Compound & Space group & Case & Method & Remark & Harmonic vibrational frequency [1/cm] & Harmonic wavenumber ν̃ of the ²⁶Mg-labelled defect (²⁶Mg replacing ²⁴Mg) [1/cm] \\
\hline
4H-SiC & P6$_3$mc, #186 & magnesium at the silicon position paired with vanadium at the silicon position, 4H polytype, charge +1, Cs symmetry, local vibrational mode: the 2nd highest of 4, mostly of atoms other than the defect's Mg, in a phonon gap & r2SCAN & its lab check passed, but had no case like this & 665 & 663 \\